- C20H12N4NiS8 in P-1, at 2 GPa: r²SCAN+D3(BJ) magnetic moment 0.02 μB/atom